First-principles data

formula; system; functional; remark; result
amorphous In-Zn-O with In:Zn = 1:1; "Zn atom (bonded to 4 O; 3.53 Å from the defect) at an O vacancy holding one H (charge +1; as H on metal; the missing O was bonded to 1 In and 2 Zn; nearest metals Zn at 1.8 Å, Zn at 1.9 Å, In at 2.4 Å, In at 3.4 Å and Zn at 3.5 Å)"; r2SCAN; "such values missed their lab check; a learned potential made the glass"; "quadrupole coupling C_Q of ⁶⁷Zn 11.6 MHz; field-gradient asymmetry η 0.84"
AlN(0001), with three F for every four top Al atoms; Cl atom (bonded to Al of the surface) of reacted SiMe3Cl (split into C3H9Si (on F) and Cl (on Al)), coverage 1.00 per nm²; r2SCAN ΔSCF on r2SCAN+rVV10 geometries; "not checked against measurements; the slab has an unscreened polarization field; other products may be lower"; "core-level Cl 2p3/2 binding-energy shift (relative to Cl bonded to Si in gaseous SiMe3Cl) -0.62 eV; initial-state part of the Cl 2p3/2 shift (relative to Cl bonded to Si in gaseous SiMe3Cl) 0.78 eV; final-state (screening) part of the Cl 2p3/2 shift (relative to Cl bonded to Si in gaseous SiMe3Cl) -1.40 eV"